Computed values

## AuAg9InSn intermetallic (Pm, #6), Mg substituting for Ag (next to 8 Ag, 2 Au and 2 Sn), 1 in 18
GGA-PBEsol results
substitution energy: -0.73 eV

## SiO2 (P1), P substituting for O (site 6 of 8), 1 in 16
GGA-PBEsol results
substitution energy: 5.80 eV